Computed values

Within ωB97M-V//r²SCAN+rVV10, the reaction O-H* + Ru(EtCp)2 → O-Ru(EtCp)* + EtCpH (Ru(EtCp)2 = bis(ethylcyclopentadienyl)ruthenium) at a full inhibitor layer of aniline (bound by aniline + OH* → C6H6N* + H2O; 4.6 per nm²), less one molecule per cell, on hydroxylated monoclinic HfO2(-111), with 2.3 terminal OH and 2.3 bridging OH per nm² (1.31 nm² cell) (remark: not checked against measurements; from a constrained structure, not a true saddle) is found to have a ΔE‡ relative to the separated reactants of 5.76 eV, an E<sub>TS</sub> − E<sub>IS</sub>, with the adsorbed state as initial state (IS) of 6.71 eV and a change in transition-state energy due to the inhibitor (inhibited − uninhibited, most favorable site on each) of 4.48 eV.
Within optB88-vdW//r²SCAN+rVV10, the reaction [C4H7O2]* + Ru(EtCp)2 → EtCp* + [C4H7O2]Ru(EtCp)* (Ru(EtCp)2 = bis(ethylcyclopentadienyl)ruthenium) at a full inhibitor layer of butanoic acid (bound by nPrCOOH → C4H7O2* + ½ H2; 6.1 per nm²), less one molecule per cell, on clean Cu(111) surface (1.48 nm² of surface per supercell) (remark: not checked against measurements; a surface atom is drawn up, over an unknown barrier; from a constrained structure, not a true saddle) is found to have a ΔE‡ relative to the separated reactants of 4.84 eV and an E<sub>TS</sub> − E<sub>IS</sub>, with the adsorbed state as initial state (IS) of 5.59 eV.
Within ωB97M-V//r²SCAN+rVV10, the reaction O-[C3H9Si]* + Al(iBu)3 → O-Al(iBu)2* + [C3H9Si]iBu (Al(iBu)3 = triisobutylaluminium) at a full inhibitor layer of (dimethylamino)trimethylsilane (bound by SiMe3(NMe2) + H* → SiC3H9* + C2H7N; 2.8 per nm²), less one molecule per cell, on a-SiO<sub>2</sub> (4.1 OH/nm²) (1.45 nm² of surface per supercell) (remark: not checked against measurements; one patch of a glass that a learned potential made; the slab has a lower form) is found to have a ΔE‡ relative to the separated reactants of 1.26 eV and an E<sub>TS</sub> − E<sub>IS</sub>, with the adsorbed state as initial state (IS) of 2.48 eV.
The reaction [C4H9S]* + WOCl4 → Cl* + [C4H9S]WOCl3* at a full inhibitor layer of butanethiol (bound by BuSH → C4H9S* + ½ H2; 5.6 per nm²), less one molecule per cell, on TiN (100), bare (1.78 nm² of surface per supercell) was studied in r²SCAN+rVV10 (remark: not checked against measurements; other bonds change too; the reference layer relaxed to a lower form; the top may be a constrained point on the way into the layer), where its ΔE‡ relative to the separated reactants equals -0.51 eV.
Within optB88-vdW//r²SCAN+rVV10, the reaction [C6H5O]* + Hf(NMe2)4 → NMe2* + [C6H5O]Hf(NMe2)3* (Hf(NMe2)4 = tetrakis(dimethylamido)hafnium) at a full inhibitor layer of phenol (bound by phenol → C6H5O* + ½ H2; 2.7 per nm²) on bare W(110) (1.48 nm² cell) (remark: not checked against measurements; an unconfirmed saddle) is found to have a ΔE‡ relative to the separated reactants of 0.24 eV and an E<sub>TS</sub> − E<sub>IS</sub>, with the adsorbed state as initial state (IS) of 1.42 eV.
Within rev-vdW-DF2//r²SCAN+rVV10, the reaction [C4H10O3Si]* + Ru(tmm)(CO)3 → [C4H10O3Si]Ru(tmm)(CO)2* + CO (Ru(tmm)(CO)3 = tricarbonyl(trimethylenemethane)ruthenium) at a full inhibitor layer of butyltrihydroxysilane (bound by Si(nBu)(OH)3 → SiC4H11O3* + ½ H2; 5.1 per nm²), less one molecule per cell, on bare Ru(0001) (1.57 nm² cell) (remark: not checked against measurements; the reference layer relaxed to a lower form) is found to have a ΔE‡ relative to the separated reactants of 2.03 eV, an E<sub>TS</sub> − E<sub>IS</sub>, with the adsorbed state as initial state (IS) of 2.48 eV, a ΔE<sub>r</sub> for forming the adsorbed products from the non-interacting reactants of 1.87 eV and a ΔE<sub>r</sub> for non-interacting reactants going to non-interacting products of 1.98 eV.